Computed values

We ran CCSD(T)//ωB97X-D3(BJ) on the gas-phase dissociative electron attachment e⁻ + SiMe(OH)2 → SiMe(OH) + OH⁻ (remark: not checked against measurements) and found that its thermochemical threshold energy at 0 K is 2.12 eV.
When the aqueous conversion of [Pb(C3H4N2)(H2O)4]²⁺ (roughly square pyramidal, singlet, ligand bound by 1 ring N, protonated at ring N) to [Pb(C3H4N2)(H2O)3]²⁺ (seesaw, singlet, ligand bound by 1 ring N, protonated at ring N) (balanced by liquid water; ligand, in any protonation state: pyrazole) is calculated with ωB97M-V/SMD//B3LYP-D4 with no outer waters (remark: not checked against measurements), the standard Gibbs energy change at 25 °C is -7.1 kJ/mol.
We ran HISS on H interstitial in low-density amorphous InGaZnO4 (5.53 g/cm³) (electron chemical potential at the CBM, ½H2 as the reservoir) (remark: a learned potential made the glass; not checked against measurements) and found that its standard deviation over samples of the formation energy at the most stable site (charge +1) is 0.16 eV and its standard deviation over samples of the formation energy at the most stable site (charge -1, counting only the hydride at -1) is 0.29 eV.
We ran r2SCAN+rVV10//rev-vdW-DF2 on the elementary step CH2CH* → CH2C* + H* on the N-terminated (10-11) surface of ε-phase TaN (remark: not checked against measurements) and found that its reaction energy (each species adsorbed separately) is -0.27 eV.
We ran transition-state theory on r2SCAN+rVV10 on the reaction [C4H9S]* + Hf(NMe2)4 → NMe2* + [C4H9S]Hf(NMe2)3 (Hf(NMe2)4 = tetrakis(dimethylamido)hafnium) at a full inhibitor layer of butanethiol (bound by BuSH → C4H9S* + ½ H2; 5.7 per nm²) on bare (0001) face of ruthenium (supercell area 1.57 nm², p_gas = 10 Pa) (remark: not checked against measurements; a surface atom is drawn up, over an unknown barrier; an inhibitor lifts off the surface, over an unknown barrier; from a constrained structure, not a true saddle; the final products' energy is unknown; with estimated vibrations) and found that its log10 of the net rate per site in s⁻¹, ignoring competing reactions (150 °C) is -62.2, its log10 of the net rate per site in s⁻¹, ignoring competing reactions (250 °C) is -51.6 and its log10 of the net rate per site in s⁻¹, ignoring competing reactions (350 °C) is -44.4.
We ran DFT (r2SCAN) on an In atom (bonded to 5 O; to 4 O without the defect; 3.18 Å from the defect) at interstitial H (charge -1; as H on metal; nearest metals In at 1.9 Å, In at 2.3 Å, Zn at 2.6 Å, Zn at 2.9 Å and In at 3.2 Å) in amorphous In-Zn oxide (In:Zn = 5:1) (remark: such values missed their lab check, which had only other elements; a learned potential made the glass; usually not the lowest form at this charge) and found that its quadrupole coupling C_Q of ¹¹⁵In is 119 MHz and its field-gradient asymmetry η is 0.78.
When an O atom (bonded to 2 In and 1 Ga; 1.97 Å from the defect) at interstitial H (charge -1; as a hydroxyl; nearest metals In at 2.7 Å, In at 2.7 Å, Ga at 2.9 Å, In at 3.0 Å and In at 3.0 Å) in amorphous In-Ga-O with In:Ga = 1:1 is calculated with HSE06 on r2SCAN geometries (remark: such values missed their lab check; a learned potential made the glass; metals trap two of the electrons, and in HSE06 such forms are almost never as stable as charge +1), the quadrupole coupling C_Q of ¹⁷O is -4.01 MHz.
We ran DFT (r2SCAN) on an O atom (bonded to 3 In at 2.05 to 2.08 Å) in amorphous In-Ga-Zn-O (In:Ga:Zn = 4:1:1) (quenched structure 1, no defects) (remark: such values missed their lab check; a learned potential made the glass) and found that its quadrupole coupling C_Q of ¹⁷O is 6.51 MHz and its field-gradient asymmetry η is 0.19.
When the aqueous conversion of [WO(HO2)(H2O2)(O2)(OH)] (roughly pentagonal bipyramidal, singlet, ligand bound by 3 O and 2 OH, protonated at O and coordinated O ×2) to [WO(HO2)2(O2)(H2O)] (pentagonal bipyramidal, singlet, ligand bound by 4 O and 1 OH, protonated at O and coordinated O) (balanced by liquid water; ligand, in any protonation state: peroxide) is calculated with r2SCAN-D4/SMD//B3LYP-D4 with no outer waters (remark: not checked against measurements), the standard Gibbs energy change at 25 °C is -2.3 kJ/mol.
We ran RPBE-D3//r2SCAN+rVV10 on Hf(NMe2)4 adsorbed on hydroxylated wurtzite ZnO(10-10), with 3.0 terminal OH, 3.0 bridging OH and 3.0 H2O per nm² (coverage 0.75 per nm², reacted: HfC8H25N4 (with H from the surface, on O)) (remark: not checked against measurements; other products may be lower) and found that its reactive adsorption energy from the gas (negative if exothermic) is -2.28 eV.
We ran r2SCAN on r2SCAN+rVV10 geometries on a free-standing (10-10) film of 12 cation layers cut from α (corundum, R-3c) Al2O3 (indexed on a 4.8 × 4.8 × 13.0 Å cell, with 9 H2O taken up on each face per 62 Å² cell) (remark: the same calculation in r2SCAN+rVV10 missed its lab check) and found that its surface energy (mean of both faces, relative to the crystal and free H2O at 0 K) is -0.8 J/m2 and its energy change from the bare film (per H2O taken up, negative if favorable) is -1.356 eV.
When the reaction C2H5O* → C2H4 + OH* at a full inhibitor layer of ethanol (bound by EtOH + OH* → C2H5O* + H2O; 5.6 per nm²) on Cu2O(100) with 5.6 bridging OH per nm² (a model of copper's native oxide) (1.43 nm² cell) is calculated with transition-state theory on r2SCAN+rVV10 (remark: this method missed its lab check on layers' densities and losses), the log10 of the net rate per site in s⁻¹, ignoring competing reactions (150 °C) is -13.5, the log10 of the net rate per site in s⁻¹, ignoring competing reactions (250 °C) is -8.3, the log10 of the net rate per site in s⁻¹, ignoring competing reactions (350 °C) is -4.8 and the log10 of the net rate per site in s⁻¹, ignoring competing reactions (450 °C) is -2.3.
When the reaction Hf(NMe2)4 → C8H23HfN4* + H* (by C-H scission; Hf(NMe2)4 = tetrakis(dimethylamido)hafnium) at a full inhibitor layer of hexafluoroacetylacetone (enol) (bound by Hhfac → C5HO2F6* + ½ H2; 2.7 per nm²) on bare (111) face of copper (supercell area 1.48 nm², p_gas = 10 Pa) is calculated with transition-state theory on r2SCAN+rVV10 (remark: not checked against measurements; assumes that the H is carried off; the inhibitors move aside, over an unknown barrier; with estimated vibrations), the log10 of the net rate per site in s⁻¹, ignoring competing reactions (150 °C) is -8.4, the log10 of the net rate per site in s⁻¹, ignoring competing reactions (250 °C) is -7.8 and the log10 of the net rate per site in s⁻¹, ignoring competing reactions (350 °C) is -7.4.
We ran r2SCAN+rVV10 on polar orthorhombic (Pca21) Hf0.5Zr0.5O2 with Al on 12.5% of the cation sites, Ce on 6.25% of the cation sites and compensating vacancies on 3.12% of the O sites (stress-free, one quasi-random Hf13Zr13Al4Ce2O62 cell, single domain, axis 1 the long one and 3 along the polarization as counted from fluorite) (remark: not checked against measurements) and found that its elastic constant C44 is 68 GPa, its elastic constant C55 is 56 GPa and its elastic constant C66 is 87 GPa.
When zinc blende Al0.67Sc0.33N with Ca on 2.08% of the cation sites and O on 2.08% of the anion sites (stress-free, one quasi-random Al31Sc16CaN47O cell) is calculated with HSE06 on r2SCAN+rVV10 geometries (remark: this method missed its lab check), the calculated band gap (counting any defect levels) is 3.7 eV.
When the gas-phase reaction MoCp(CO)2(NO) → Mo(CO)2(NO) + Cp is calculated with rev-vdW-DF2//PBE0-D3(BJ) (remark: not checked against measurements), the reaction enthalpy at 298 K is 472.5 kJ/mol.
When a Ga atom (neighbours O at 1.85, 1.85, 1.88 and 1.89 Å; nearest metal Ga at 2.74 Å; 5.07 Å from the defect) at an O vacancy (charge +1; the missing O was bonded to 1 In, 1 Ga and 2 Zn; nearest metals In at 1.8 Å, Zn at 2.4 Å, Zn at 2.4 Å, Ga at 2.7 Å and Zn at 3.4 Å) in amorphous In-Ga-Zn-O (In:Ga:Zn = 1:1:2) is calculated with HSE06 on r2SCAN geometries (remark: not checked against measurements; a learned potential made the glass; this method's Ga and In couplings were 30 to 70% too small in two measured radicals; the isotropic part lacks core polarization; this form is never the stable one in HSE06), the isotropic ⁶⁹Ga hyperfine coupling is 45.5 MHz, the principal ⁶⁹Ga hyperfine value (smallest in size) is 41.8 MHz, the principal ⁶⁹Ga hyperfine value (middle in size) is 42.2 MHz and the principal ⁶⁹Ga hyperfine value (largest in size) is 52.6 MHz.
We ran rev-vdW-DF2 on GaMe3 adsorbed on bare Co(0001) (coverage 1.19 per nm², reacted: split into GaCH3 (on Co) and 2 × CH3 (on Co), 2 Ga-C bonds opened) (remark: the same calculation in r2SCAN+rVV10 missed its lab check; other products may be lower) and found that its reactive adsorption energy from the gas (negative if exothermic) is -2.45 eV.
We ran ωB97M-V without VV10//ωB97X-D3(BJ) on gaseous PbO (name: lead monoxide) (remark: not checked against measurements) and found that its mean static electronic polarizability is 6.29 Å³.
We ran optB86b-vdW on r2SCAN geometries on a neutral rhodium vacancy in cubic Rh (rhodium) (Fm-3m) (remark: not checked against measurements) and found that its formation energy is 2.04 eV.
We ran r2SCAN+rVV10 on polar orthorhombic HfO2 (space group 29) with cation-site Gd at 12.5% and compensating O vacancies on 3.12% of the O sublattice ((111) film, -2% epitaxial strain, one Hf28Gd4O62 SQS supercell) (remark: not checked against measurements) and found that its lattice constant a is 5.208 Å, its lattice constant b is 5.038 Å and its lattice constant c is 5.103 Å.
When the gas-phase reaction [BH2Br]2 → 2 BH2Br is calculated with a collision-limit estimate on r2SCAN-D4//PBE0-D3(BJ) (remark: not checked against measurements), the log10 of an upper bound on the high-pressure rate constant in s⁻¹ (200 °C) is 6.4, the log10 of an upper bound on the high-pressure rate constant in s⁻¹ (300 °C) is 8.5 and the log10 of an upper bound on the high-pressure rate constant in s⁻¹ (400 °C) is 9.9.
We ran LAK on r2SCAN geometries on β-Ga2O3 (C2/m) with Hf on 1.67% of the Ga sites (6.3×10²⁰ cm⁻³) (periodic array of neutral dopants, site beside 6 O, at the undoped r2SCAN lattice, no spin-orbit coupling) (remark: not checked against measurements) and found that its Fermi level above the conduction band edge (undoped host with as many electrons in rigid bands) is 0.820 eV and its density of states at the Fermi level (undoped host with as many electrons in rigid bands) is 1.4e+21 per eV per cm³.
When a Si atom (bonded to 3 O at 1.62 to 1.69 Å and 1 N at 1.67 Å; at the SiO2/HfO2 interface nearest the channel's lower face) in a stack of HfO2 on Si(001) with a nitrided SiO2 interfacial layer is calculated with hybrid DFT (HSE06) (remark: one small model of the interface), the intrinsic-atomic-orbital (IAO) charge of Si (ground state) is 1.67 e.